Q: What does DFT (r2SCAN) give for the As_Si defect in α-quartz silicon(IV) oxide (P3_221, trigonal) (lowest-energy configuration for each charge state) (remark: not checked against measurements)?
A: The lowest of the three principal elastic dipole components, charge -1, Fermi level pinned to the VBM (positive = lattice dilation) is 2.5 eV, the second-largest principal value of the elastic dipole tensor P_ij at q = -1 with the Fermi level at the valence band edge (positive sign for expansion) is 3.9 eV and the P_1 in the -1 charge state for E_F = E_v (elastic dipole principal values ordered P_1 ≥ P_2 ≥ P_3, positive for dilatation of the crystal) is 7.7 eV.

Task: estimate the RPBE on r²SCAN+rVV10 geometries result for single Re atom on free-standing graphene with a C monovacancy whose 3 edge atoms are substituted by N (remark: the same calculation in r2SCAN+rVV10 missed its lab check; a second code binds it more weakly).
Answer: ΔE_TS for atom permeation, referenced to the gas-phase atom -1.50 eV

Q: What does optB88-vdW//rev-vdW-DF2 give for the reaction hfac* + HI* → Hhfac* + I* on Ru(0001) (Hhfac: hexafluoroacetylacetone (enol), hfac: hexafluoroacetylacetonate) (remark: not checked against measurements)?
A: The reaction energy E_rxn, non-interacting separate adsorbates is -1.89 eV.

Q: What does hybrid DFT (HSE06) give for the S_Se defect in GeAsSe (Pnna, orthorhombic) (Δμ_i = 0 for all elements, relative to the elemental phases) (remark: not checked against measurements)?
A: The defect formation energy at mid-gap is -0.12 eV, the thermodynamically stable charge state at E_F = E_VBM + E_g/2 is 0.00 e and the defect formation energy at the valence band maximum (q = 0) is -0.12 eV.

Task: estimate the ωB97X-D3(BJ) result for the transition state of the gas-phase oxidative addition Ni(PF3)3 + NH3 → NiH(NH2)(PF3)3 (triplet path).
Answer: bond-breaking N···H distance 1.55 Å, Mayer bond order of the breaking N–H bond 0.29, length of the forming Ni–N bond 2.03 Å, Mayer bond order of the forming Ni-N bond 0.50, length of the forming Ni–H bond 1.67 Å and Mayer bond order of the forming Ni-H bond 0.47

Task: estimate the ωB97M-V//ωB97X-D3(BJ) result for gas-phase ligand exchange between NbI5 and AlCl3 to form NbClI4 and AlCl2I (remark: not checked against measurements).
Answer: reaction enthalpy ΔH_r (298 K) -0.5 kJ mol⁻¹, ΔG_rxn (100 °C, 1 bar) -7.2 kJ mol⁻¹, ΔG_rxn (200 °C, 1 bar) -9.2 kJ mol⁻¹, ΔG_rxn (300 °C, 1 bar) -11.4 kJ mol⁻¹ and ΔG_rxn (400 °C, 1 bar) -13.5 kJ mol⁻¹

Task: estimate the DFT (r2SCAN) result for an In atom (neighbours O at 2.04, 2.17, 2.20 and 2.42 Å; H at 1.79 Å; nearest metal Zn at 3.03 Å; 1.79 Å from the defect) at interstitial H (charge -1; as H on metal; nearest metals In at 1.8 Å, In at 2.8 Å, Ga at 3.0 Å, Zn at 3.2 Å and In at 3.3 Å) in InGaZnO4 in a low-density amorphous state at 5.24 g/cm³ (remark: such values missed their lab check, which had only other elements; a learned potential made the glass; usually not the lowest form at this charge; includes a lasting rearrangement of the glass).
Answer: ¹¹⁵In nuclear quadrupole coupling constant (C_Q) -441 MHz and quadrupole asymmetry parameter η 0.26

Task: estimate the PBE0-D3(BJ) on r²SCAN+rVV10 geometries result for one NO molecule in borophosphosilicate glass (BPSG) with 3 B and 2 P atoms per 14 Si atoms (Si28B6P4O75 cell) (lowest-energy site in one cell, centered 3.02 Å from the nearest atom of the pristine glass, shortest contact N–O 2.90 Å) (remark: not checked against measurements; the glass is a bond-switching model; the search can miss sites where the gas takes an electron or reacts).
Answer: solution energy E_sol (gas-phase reference, negative = bound) -0.26 eV

Task: estimate the hybrid DFT (HSE06) result for the Co_B defect in c-boron nitride (remark: this method missed its lab check).
Answer: lowest charge state that is stable -1 e

Task: estimate the ωB97M-V//PBE0-D3(BJ) result for the gas-phase reaction Sb(OtBu)3 + NH3 → Sb(NH2)(OtBu)2 + tBuOH (remark: not checked against measurements).
Answer: ΔrH(298 K) 37.4 kJ mol⁻¹, reaction Gibbs energy, Δ_rG, at T = 298 K and p = 1 bar 25 kJ mol⁻¹, reaction Gibbs energy, Δ_rG, at T = 500 K and p = 1 bar 14 kJ mol⁻¹ and reaction Gibbs energy, Δ_rG, at T = 700 K and p = 1 bar 2 kJ mol⁻¹

Task: estimate the ωB97X-D3(BJ) result for the gas-phase insertion In(CH3)3 + SiCl2 → In(SiCl2CH3)(CH3)2.
Answer: S(products) − S(reactants) at 298 K and 1 bar -161.3 J/(mol K) and vibrational zero-point term in Δ_rH 9.6 kJ mol⁻¹

Task: estimate the detailed balance with unit sticking on r²SCAN+rVV10//rev-vdW-DF2 result for SiH3N(C(CH3)(NCH3))(CH3) adsorbed on Ru/Si-terminated CsCl-type RuSi(110) (remark: the same calculation in rev-vdW-DF2 missed its lab check on binding energies; some starts fell apart, so it may be short-lived).
Answer: log10 of the thermal desorption rate constant k_des in s⁻¹ at 200 °C -6.5, log10 of the thermal desorption rate constant k_des in s⁻¹ at 300 °C -1.9 and log10 of the thermal desorption rate constant k_des in s⁻¹ at 400 °C 1.2

Task: estimate the BEEF-vdW on rescaled rev-vdW-DF2 geometries result for F-substituted Al3Ti(110) (Al-terminated, one Al → F, site depth 1.1 Å) (optimized geometry has F off its nominal site) (remark: the same calculation in rev-vdW-DF2 missed its lab check on pure metals).
Answer: substitution energy of F for Al (F referenced to gas-phase HF minus ½ H2, Al to solid Al) 0.64 eV and E_segr from a like site at 4.0 Å depth to this site (negative if exothermic) -1.10 eV

Task: estimate the r²SCAN+rVV10 on rescaled rev-vdW-DF2 geometries result for Br in place of one Si atom 3.1 Å below the Si-terminated PtSi(011) surface (axes b < a < c) (remark: the same calculation in rev-vdW-DF2 missed its lab check on pure metals).
Answer: substitution energy of Br for Si (Br referenced to gas-phase HBr minus ½ H2, Si to solid Si) 3.65 eV and E_segr from a like site at 5.1 Å depth to this site (negative if exothermic) 0.18 eV

Q: What does RPBE//r²SCAN+rVV10 give for the reaction O(surface) + F2(g) → 2 F(surface) + 1/2 O2(g) on reconstruction of the F-bearing fluorinated (-111) facet of m-ZrO2, with 2.3 O removed per nm² and 2 F put in place of each (1.33 nm² supercell) (remark: not checked against measurements; a rebuilt layer, which a real surface needn't reach)?
A: The average reaction energy from zero to this coverage is -4.14 eV.

Q: What does r²SCAN with HSE06 band edges give for S on F's site in CaF2 (Fm-3m) (remark: this method missed its lab check on levels)?
A: The ZPL (h⁺ capture at q = -1) is 4.84 eV, the relaxation energy E_rel (hole capture, initial charge -1) is 1.42 eV, the average phonon energy for hole capture in charge state -1 is 46 meV, the lower limit of the Huang-Rhys parameter for hole capture at q = -1 is 30.7, the classical barrier for nonradiative hole capture in charge state -1 is 2.06 eV and the spectral width of the emission at T = 300 K (h⁺ capture, initial q = -1) is 0.71 eV.

Q: What does r²SCAN on r²SCAN+rVV10 geometries give for the reaction Si-O + HBr → Si-Br + H-O of one molecule with one Si-O bond in porous organosilicate glass (SiCOH) with two methyl groups to three Si (modelled as Si27C18O45H54) (at one 1.64 Å bond picked for a low transition state, with the attacked Si bonded to 3 O and 1 C, and the leaving O to 2 Si at an angle of 133° to the bond) (remark: the same calculation in r2SCAN+rVV10 missed its lab check on reaction energies; the glass is a bond-switching model)?
A: The net reaction energy E_rxn (reference: molecule in vacuum and empty glass matrix, negative values favorable) is 0.32 eV.

Task: estimate the HISS + one-dimensional multiphonon theory with HSE06 coupling result for vanadium (V, which isn't a vacancy) on Hf's site in monoclinic HfO2 (P21/c) (net spin 1 μB at charge +2 and 0 μB at charge +1) (remark: the same atoms are lower as another defect; the host also self-traps holes; such values missed their lab check badly, and real capture can be far faster).
Answer: σ_p(T = 300 K) for direct multiphonon capture of a hole at a defect of charge +1 1.5e-18 cm²

Q: What does r²SCAN-D4//ωB97X-D3(BJ) give for the gas-phase dissociative ionization e⁻ + MoO2Cl(OtBu) → MoO2(OtBu) + Cl⁺ + 2 e⁻ (remark: not checked against measurements)?
A: The 0 K thermochemical threshold energy is 17.51 eV.

Q: What does r²SCAN+rVV10 give for the reaction NH3(g) → N(surface) + 3/2 H2(g) on initially bare NiAl(110), after adsorbing 8.7 N per nm² (0.92 nm² cell) (remark: this method missed its lab check; a rebuilt layer, which a real surface needn't reach; r2SCAN+rVV10's magnetism here may be an artefact; this coverage is unstable against its neighbours, or a lower structure was missed)?
A: The average reaction energy from zero to this coverage is 0.57 eV.

Q: What does r²SCAN+rVV10 give for the reaction C5HF6O2* + H2O → Hhfac + OH* at a full inhibitor layer of hexafluoroacetylacetone (enol) (bound by Hhfac → C5HO2F6* + ½ H2; 2.0 per nm²) on clean (110) facet of W (surface cell area 1.48 nm²)?
A: The d_TS(H–O) of the bond formed in the reaction is 1.09 Å, the d_TS(O–H) of the bond cleaved in the reaction is 1.42 Å, the O-W interatomic distance at the TS geometry (min. of 4 bonds broken in the reaction) is 2.13 Å, the longest oxygen–tungsten distance in the transition state among the 4 such bonds broken in the reaction is 2.25 Å, the C-W interatomic distance at the TS geometry (min. of 4 bonds broken in the reaction) is 2.18 Å and the longest carbon–tungsten distance in the transition state among the 4 such bonds broken in the reaction is 2.50 Å.

Task: estimate the DFT (PBEsol) result for Sm-doped monoclinic HfO2 (P21/c) with Sm on 6.25% of cation sites and charge-compensating vacancies on 1.56% of O sites (zero external stress, random alloy modelled by one Hf30Sm2O63 SQS) (remark: not checked against measurements).
Answer: average high-frequency dielectric constant ε_∞ 4.88

Q: What does CCSD(T)//ωB97X-D3(BJ) give for the gas-phase dissociation MoCl3(OMe) → MoCl3 + OCH3 (remark: not checked against measurements)?
A: The bond dissociation energy at 0 K is 3.35 eV.

Task: estimate the scalar-relativistic Hartree-Fock result for a pair of neutral B and Te atoms in vacuum (zero of energy at infinitely separated atoms, lowest electronic state obtained) (remark: not checked against measurements).
Answer: pair potential V(r) at r = 0.45 Å 778.0 eV, pair potential V(r) at r = 0.5 Å 587.1 eV, pair potential V(r) at r = 0.6 Å 340.8 eV, pair potential V(r) at r = 0.7 Å 204.9 eV, pair potential V(r) at r = 0.8 Å 128.9 eV and pair potential V(r) at r = 0.9 Å 84.10 eV

Q: What does HSE06+rVV10 on r²SCAN+rVV10 geometries give for Ga single atom on pristine 1H-phase MoTe2 monolayer, free-standing (remark: the same calculation in r2SCAN+rVV10 missed its lab check)?
A: The adsorption energy at the most stable site, relative to the isolated atom (positive = bound) is 1.64 eV and the ΔE_TS for atom permeation, referenced to the gas-phase atom is 0.56 eV.

Q: What does LAK on r²SCAN geometries give for an In atom (neighbours O at 2.03, 2.07, 2.09 and 2.13 Å; nearest metal Ga at 3.00 Å; 2.09 Å from the defect) at an O vacancy (charge +1; the missing O was bonded to 2 In and 2 Ga; nearest metals Ga at 1.8 Å, In at 2.1 Å, In at 2.2 Å, Ga at 2.5 Å and Ga at 3.8 Å) in amorphous In-Ga oxide (In:Ga = 1:2) (remark: not checked against measurements; a learned potential made the glass; the isotropic part lacks core polarization; this form is never the stable one in HSE06)?
A: The Fermi contact term for ¹¹⁵In is 219 MHz, the A_min(¹¹⁵In) (hyperfine principal value of smallest magnitude) is 196 MHz, the middle eigenvalue of the In-115 hyperfine matrix (ordered by magnitude) is 203 MHz and the largest-magnitude principal value of the ¹¹⁵In hyperfine tensor is 259 MHz.

Q: What does r²SCAN + SOC give for AuTlSb (Pna21) (r2SCAN structure, axes c < a < b) (remark: without dispersion, so weakly bound layers or chains may lie too far apart)?
A: The ballistic conductance per unit area across the (111) plane is 0.0986 ×10¹⁵ S/m².

Task: estimate the ωB97M(2)//PBE0-D3(BJ) result for the gas-phase reaction [AlH2Me]2 → 2 AlH2Me (remark: not checked against measurements).
Answer: ΔH_diss(298 K) 142.2 kJ mol⁻¹

Task: estimate the ωB97M-V//PBE0-D3(BJ) result for the gas-phase reaction Mo(iPrCp)2H2 → Mo(iPrCp)2 + H2 (remark: not checked against measurements).
Answer: ΔrH(298 K) 106.2 kJ mol⁻¹, reaction Gibbs energy, Δ_rG, at T = 298 K and p = 1 bar 64 kJ mol⁻¹, reaction Gibbs energy, Δ_rG, at T = 500 K and p = 1 bar 35 kJ mol⁻¹ and reaction Gibbs energy, Δ_rG, at T = 700 K and p = 1 bar 6 kJ mol⁻¹

Q: What does scalar-relativistic PBE0 give for a pair of neutral S and Te atoms in vacuum (zero of energy at infinitely separated atoms, lowest electronic state obtained) (remark: not checked against measurements)?
A: The pair potential V(r) at r = 1.3 Å is 42.65 eV, the pair potential V(r) at r = 1.4 Å is 26.86 eV, the pair potential V(r) at r = 1.5 Å is 15.87 eV, the pair potential V(r) at r = 1.6 Å is 8.390 eV, the pair potential V(r) at r = 1.8 Å is 0.213 eV and the pair potential V(r) at r = 2 Å is -2.918 eV.

Q: What does DFT (PBEsol) give for RhAl (CsCl prototype), Σ3 (112)[1-10] symmetric tilt grain boundary, W on Al site (areal solute density 1/0.87 nm⁻²) (remark: not checked against measurements)?
A: The change in Griffith work of interfacial separation per solute atom (Rice-Wang, negative if embrittling), solute kept at the site where cleavage finds it is 0.69 eV.

Task: estimate the rev-vdW-DF2//r²SCAN+rVV10 result for chlorotrimethylsilane adsorbed on NH2/NH-terminated amorphous Si3N4 (4.3 NH2/nm², 4.3 NH/nm²) (surface cell area 1.16 nm²) (remark: not checked against measurements; one patch of a glass that a learned potential made; the slab has a lower form).
Answer: molecular E_ads, negative for exothermic adsorption -0.52 eV